β1-Ni3Si ([110], [001] shear strain component = +1.2%) was studied in DFT-HSE06, where its calculated VBM–CBM gap equals 0.0 eV. Experimentally, unstrained Ni3Si (Pm-3m) has a band gap of 0 eV (metallic, no gap). CrWNi10 in Cm was studied in PET-OMat-S (machine-learned potential), where its lowest zone-center optical phonon frequency (negative if imaginary) equals 90.01 cm-1. TaMoSi2C4 in P3m1 (P3m1 ordering, 40% unlike pairs) was studied in DFT-HSE06 (remark: doubtful: it includes the strain energy of another functional's geometry), where its relative energy vs. the P3m1 ordering with 20% heteroatomic pairs equals 112.4 meV/atom. VReSe2Te2 in P-6m2 (at the lattice parameters of MoReSe2Te2) was studied in DFT-r2SCAN, where its calculated VBM–CBM gap equals 0.0 eV. MnNi6In in P4/mmm was studied in DFT-r2SCAN, where its unit cell dimension a equals 3.641 Å, its lattice constant c equals 7.212 Å, its volumetric mass density equals 9.066 g cm⁻³ and its mean nearest-neighbour distance equals 2.516 Å. TiNi5 in P6_3/mmc was studied in DFT-PBEsol, where its calculated VBM–CBM gap equals 0.0 eV. Within DFT-PBEsol, Mo2Ru3 in P3m1 is found to have a volume per atom of 14 A^3/atom. Within AM05, CoNi4Ru2Si4 in P3m1 is found to have an electronic density of states near the Fermi level (within about 0.4 eV) of 0.747 states/eV per atom.